Computed values

## wurtzite-phase AlN in which 4.17% vacancies on the cation sublattice are compensated by 4.17% vacancies on the nitrogen sublattice, stress-free, Al46N46 cell
LDA results
remark: the same calculation in r2SCAN+rVV10 missed its lab check
thickness coupling coefficient kt²: 9.0 %

## dinickel silicide(100) surface [Pnma], outer planes as cut: Si/Ni/Ni/Ni at depths of 0.0/0.2/0.9/1.3 Å, axes: 5.0 × 3.7 × 7.0 Å
r2SCAN+rVV10//rev-vdW-DF2 results
remark: not checked against measurements
work function φ: 4.80 eV
experiment: Ni2Si (Pnma): work function 4.94 eV

## oxygen vacancy in 3:1:2 amorphous In-Ga-Zn oxide (In:Ga:Zn cation ratio), mean over samples
r2SCAN results
remark: a learned potential made the glass; not checked against measurements; the RPA puts such levels lower in energy; some of its traps are shallow in r2SCAN, and may ionise in a larger cell
energy separation E_C − E_T for the +2/0 transition between the lowest-energy sites of the two charge states: -0.57 eV

## a-In–Ga–Zn–O with cation ratio In:Ga:Zn = 4:2:3, O atom (bonded to 1 In, 2 Ga and 1 Zn; to 2 Ga and 1 Zn without the defect; 3.07 Å from the defect) at an O vacancy (charge +2; the missing O was bonded to 2 In, 1 Ga and 1 Zn; nearest metals Zn at 2.0 Å, In at 2.3 Å, In at 2.4 Å, Ga at 2.5 Å and Ga at 2.7 Å)
r2SCAN results
remark: not checked against measurements; a learned potential made the glass; without the cell's charged background, about 0.2 eV higher per unit of positive charge; with the core hole its sign may differ
initial-state O 1s core-level binding energy shift relative to the O average in the defect-free film: 0.39 eV
O 1s BE shift (initial state only, same atom, defective minus pristine): 0.21 eV

## InF3(01-12), ligand transfer F* + HCl → Cl* + HF, which hands Cl to a top In atom (originally bonded to 6 F), 1.17 nm² cell
r2SCAN+rVV10 results
Cl-In separation at the saddle point (bond formed in the reaction): 2.81 angstrom
H-F separation at the saddle point (bond formed in the reaction): 1.67 angstrom
interatomic H-Cl distance in the activated complex (bond cleaved by the reaction): 1.31 angstrom
F–In distance at the saddle point, shorter of two bonds broken by the reaction: 2.07 angstrom
F–In distance at the saddle point, longer of two bonds broken by the reaction: 2.41 angstrom
lower bound on the imaginary-mode wavenumber of the transition state: 74 cm⁻¹

## reaction of gaseous TiBr4 with 8 SiH3Cl(g) to give solid TiSi2, 2 SiBr2(g), 4 SiCl2(g) and 12 H2(g)
CCSD(T) with measured sublimation enthalpies and rev-vdW-DF2's formation energy of the solid results
reaction enthalpy at 298 K: 7.97 eV

## amorphous InGaZnO4 with a low mass density of 5.53 g cm⁻³, O atom (bonded to 1 Ga and 3 Zn; to 1 Ga and 2 Zn without the defect; 2.98 Å from the defect) at interstitial H (charge -1; as a hydroxyl; nearest metals Zn at 2.3 Å, In at 2.6 Å, Zn at 2.9 Å, In at 2.9 Å and Ga at 2.9 Å)
r2SCAN results
remark: such values missed their lab check; a learned potential made the glass; metals trap two of the electrons, and in HSE06 such forms are almost never as stable as charge +1
¹⁷O quadrupole coupling constant (C_Q): 2.73 MHz
asymmetry parameter η of the electric field gradient tensor: 0.45

## gaseous HfCp(OH), name: (cyclopentadienyl)(hydroxo)hafnium
PBE0-D3(BJ)//ωB97X-D3(BJ) results
singlet–triplet electronic energy gap (E_T − E_S): 0.09 eV

## hydroxylated bixbyite In2O3(111) with 3.4×10¹⁴ cm⁻² bridging OH groups, reaction O-H* + GaEt3 → O-GaEt2* + C2H6 (first ligand exchange), 1.78 nm² cell
RPBE//r2SCAN+rVV10 results
remark: r2SCAN+rVV10 missed its lab check on barriers
activation energy with respect to the adsorbed reactant: 0.67 eV
transition state energy with respect to the isolated reactants: 0.84 eV
reverse reaction barrier relative to the adsorbed product state: 1.73 eV
overall barrier height, largest energy difference between any state and a later, higher one, counting desorption: 0.84 eV

## transition state for HfCl4 + Si(OH)(OSiH3)3 → Hf(OH)Cl3 + SiCl(OSiH3)3 in the gas phase, singlet path; second reactant: a molecular model of a lone silanol; surface modeled: silica
ωB97X-D3(BJ) results
remark: another of the model's groups binds in the highest saddle, which may lie too low
breaking Hf–Cl bond length: 2.82 angstrom
Mayer bond order of the breaking Hf–Cl bond: 0.32
breaking Si–O bond length: 1.83 angstrom
Mayer bond order of the breaking Si–O bond: 0.82
forming Hf–O bond length: 2.11 angstrom
MBO(Hf···O) for the bond being formed: 0.55

## wurtzite-type GaN with lutetium substituted on 8.33% of the cation sites, (0001) film at +1% biaxial strain, one quasi-random Ga44Lu4N48 cell
LDA results
remark: the same calculation in r2SCAN+rVV10 missed its lab check
high-frequency dielectric constant perpendicular to the c axis: 5.90
ε∞ (E ∥ c): 6.02

## gas-phase dissociative ionization e⁻ + GeCl3(NHtBu) → GeCl3 + NHtBu⁺ (rearranged) + 2 e⁻
B2GP-PLYP-D3(BJ)//ωB97X-D3(BJ) results
remark: not checked against measurements
0 K thermochemical threshold energy: 8.37 eV